[r2SCAN] InAl3P4 (P-43m, cubic), strontium on the aluminum site, ordered phase of the alloy: shortest Sr–P separation, defect charge 0 = 2.78 Å, off-center distance of the Sr dopant, charge state 0 = 0.51 Å, shortest Sr–P separation, defect charge -1 = 2.81 Å, off-center distance of the Sr dopant, charge state -1 = 0.09 Å